Simulation summary

At the PW6B95-D3(BJ)//ωB97X-D3(BJ) level, the product complex of the gas-phase ligand exchange TiHCpCl2 + AlH3 → TiH2CpCl + AlH2Cl (singlet) (remark: not checked against measurements) shows a H_rel (298 K, separated reactants as zero) of -146.1 kJ mol⁻¹.
At the B3LYP-D4/C-PCM level, the second intermediate in the aqueous oxidation of the Si-Ge bond of Si(OH)3-GeH3 (a cluster model of SiGe) by H2O2 with F⁻ (3 further explicit waters, etchant at 1 mol/L, its parts already together, multistep oxidation; at this point: with the bond broken and a new group on the center) shows a Si–Ge distance to the leaving group of 4.527 Å, a length of the new Si-F bond of 1.609 Å and an angle between the newly bound group and the leaving group at the reaction center of 144 degrees.